Within r²SCAN+rVV10, As4Ge2Sr3 (C2/c, No. 15) is found to have a mean Bader basin volume V_Bader of Sr of 20.3 Å3, a mean Bader basin volume V_Bader of Ge of 19.1 Å3 and a mean Bader basin volume V_Bader of As of 37.2 Å3.
Within r²SCAN+U, GaInMnO4 (Imma, No. 74) is found to have an average partial charge on manganese by Bader partitioning of 1.52 e, an average partial charge on indium by Bader partitioning of 1.94 e, an average partial charge on gallium by Bader partitioning of 1.93 e and an average partial charge on oxygen by Bader partitioning of -1.35 e.
Within r²SCAN+U, AuFeO3 (C2/m, No. 12) is found to have an elastic stiffness C44 of 24.7 GPa, an elastic stiffness C55 of 36.5 GPa, an elastic stiffness C66 of 58.0 GPa, an elastic stiffness C15 of 51.3 GPa, an elastic stiffness C25 of 33.0 GPa and an elastic stiffness C35 of -25.1 GPa.
Ta3VB8 (P6/mmm) was studied in r2SCAN meta-GGA, where its G-modulus equals 216 GPa, its Young modulus equals 520 GPa, its Poisson ratio equals 0.20, its density equals 10.7 g/cm3, its bulk modulus of elasticity equals 286 GPa and its A_U equals 0.31.